PET-OMat-S (machine-learned potential) gives Au4InY in Cmmm a lowest optical phonon at the zone centre (negative if imaginary) of 34.81 cm⁻¹.